LDA+U run on VAgBeO4 [I-4, #82] (remark: doubtful) finished: mh* (harmonic average over directions) = 2.495 m_e
PBEsol run on PbSn3O8 [Pm, #6] finished: mh* (harmonic average over directions) = 1.901 m_e, Voigt–Reuss–Hill shear modulus = 52.30 GPa, VRH Young's modulus = 136.3 GPa, highest zone-center phonon frequency of the computed cell = 610.9 cm⁻¹, enthalpy of mixing ΔH_mix from the Pnma end members PbO2 and SnO2 = 9.872 meV/atom, Poisson's ratio from the Hill-averaged bulk and shear moduli = 0.303
r²SCAN+D4 run on Be2CdZn3Te6 [P3m1] finished: mh* (harmonic average over directions) = 0.382 m_e
TASK run on ZnCdMg2Te4 [Pmm2, #25] finished: mh* (harmonic average over directions) = 0.406 m_e
LDA (VWN) run on SnSrAg2Cl6 [R3, #146] (remark: doubtful) finished: mh* (harmonic average over directions) = 1.431 m_e
HSE12s run on ZnTl2SnP4 [I-42m] finished: mh* (harmonic average over directions) = 0.109 m_e
mTASK run on RhScLiSb [F-43m, #216] finished: mh* (harmonic average over directions) = 0.270 m_e
r2SCAN run on HfPb2GeN4 [Cm, #8] finished: mh* (harmonic average over directions) = 0.803 m_e